r2SCAN+rVV10 run on orthorhombic chromium(VI) oxide (CrO3) (space group No. 40) finished: formation energy = -1.7 eV per atom; vs experiment: formation enthalpy = -589.5 kJ/mol (298.15 K)
r2SCAN+rVV10 run on monoclinic Tc2O3Cl4 (space group No. 12) finished: formation energy = -1.3 eV per atom